pristine Co(0001), surface Co atom (bonded to 9 Co, and to Zn of the adsorbate; level with the adsorbate-free surface's top heavy atom; one of 3 alike) beside the adsorbed product of the step ZnEt2 → ZnEt* + Et*, adsorbed at an areal density of 1.19/nm² by RPBE ΔSCF on r2SCAN+rVV10 geometries (remark: its lab check passed, but had no case like this; the product may have lower forms; about the mean of a spin-split line) → Co 2p3/2 BE shift from the substrate signal -0.11 eV
uncovered (111) face of CoSi<sub>2</sub> with a terminal silicon–cobalt–silicon trilayer, surface Co atom (bonded to 7 Si, and to W of the adsorbate; 0.3 Å below the adsorbate-free surface's top heavy atom) beside reacted WCl6 (split into Cl5W (on Co and Si) and Cl (on Si)), adsorbed at an areal density of 0.91/nm² by PBEsol ΔSCF on r2SCAN+rVV10 geometries (remark: its lab check passed, but had no case like this; other products may be lower) → Co 2p3/2 BE shift from the substrate signal 0.28 eV